{"formula": "interstitial O in amorphous InGaZnO4 (cooled at 3 K/ps)", "case": "at a site where it rests at charge 0 as a peroxide ion, with O bonded to Zn at 1.97 Å, Ga at 2.11 Å, In at 2.29 Å, and O bonded to Zn at 2.08 Å, Zn at 2.14 Å", "xc": "HSE06 (relaxed in HSE06)", "remark": "a learned potential made the glass; not checked against measurements, and a related check on crystals missed; one site in one model", "(−/2−) defect level below the bottom of the conduction band [eV]": 1.27, "(−/2−) defect level above the top of the valence band [eV]": 1.39}